Computed values

Task: estimate the DFT (r2SCAN) result for Cs2Cu2SnS4 (C2) (temperature: 300).
Answer: κL along the highest-κ direction at 300 K (r2SCAN, BTE) 0.67 W/(m K), average lattice thermal conductivity κL at 300 K without isotope scattering (Boltzmann transport equation, r2SCAN) 0.43 W/(m K), mean relative phonon linewidth at 300 K (r2SCAN) 5.8 %, r2SCAN coherence fraction κC/(κP + κC) at 300 K 26 %, r2SCAN BTE 4ph share of heat-carrying phonon scattering at T = 300 K 19 % and Λ50 at 300 K (phonon BTE, r2SCAN) 6.9 nm

Task: estimate the r2SCAN+rVV10 result for rubidium bismuth bromide (Rb₃BiBr₆) (P4₂/m).
Answer: net magnetization 0.0 Bohr magnetons per atom